baddeleyite-type hafnium dioxide, Cu_i defect, spin magnetic moments of 0 and 1 μB in charge states +1 and 0, respectively / HISS (remark: one charge is never the lowest (negative U); the host also self-traps holes; such values missed their lab check) / vertical emission energy for radiative hole capture at charge state 0 4.40 eV
gas-phase dissociative ionization e⁻ + GeMe2(SiH3) → GeMe(SiH3)⁺ + CH3 + 2 e⁻ / CCSD(T)//ωB97X-D3(BJ) (remark: not checked against measurements) / thermodynamic threshold (T = 0 K) 10.03 eV
oxygen-doped wurtzite AlN (6.25% of the anion sites) with 2.08% compensating cation vacancies, (0001) film at -3% biaxial strain, Al47N45O3 cell, single domain / r2SCAN (remark: not checked against measurements) / e33 0.96 C/m² / e31 -0.78 C/m² / e15 -0.52 C/m² / substrate-clamped piezoelectric coefficient (e31,f) -1.00 C/m²
elemental silicon, Tl_Si defect, charge 0, spin 1/2, about C3v symmetry, nucleus: Si with 4 Si at 2.33 to 2.36 Å, 2.33 Å from the atom with the most spin, mean of 3 alike / r2SCAN on HSE06 geometries (remark: probably depends on the cell's size) / net unpaired spin inside the atomic Voronoi polyhedron 0.016 electrons
gas-phase oxygen transfer Pt(CH3)2(cod) + N2O → PtO(CH3)2(cod) + N2, cod: 1,5-cyclooctadiene / ωB97X-D3(BJ) (remark: a species has a lower, rearranged form) / entropy of reaction at 298 K and 1 bar 0.0 J/(mol K) / ΣZPE(products) − ΣZPE(reactants) -3.2 kJ mol⁻¹
surface reaction NH3_ads + Cl_ads → NH2_ads + HCl_ads on Si-terminated NiSi2(111) / harmonic transition-state theory on r2SCAN+rVV10//rev-vdW-DF2 (remark: the same calculation in rev-vdW-DF2 missed its lab check on barriers; a lower minimum lies just before the saddle) / log10 of the forward rate coefficient in s⁻¹ per surface site at 200 °C, for unit coverages of the reactants 2.7 / log10 of the forward rate coefficient in s⁻¹ per surface site at 300 °C, for unit coverages of the reactants 4.9 / log10 of the forward rate coefficient in s⁻¹ per surface site at 400 °C, for unit coverages of the reactants 6.5
HBr adsorbed on Al-terminated γ-TiAl(110) / detailed balance with unit sticking on rev-vdW-DF2 (remark: this method missed its lab check on binding energies) / log10(kd/s⁻¹) for desorption at 200 °C 11.5 / log10(kd/s⁻¹) for desorption at 300 °C 11.9 / log10(kd/s⁻¹) for desorption at 400 °C 12.2
the gas-phase reaction Si(SiMe3)(OMe)3 → Si(OMe)3 + SiMe3 / CCSD(T)//PBE0-D3(BJ) / BDE_298 343.0 kJ mol⁻¹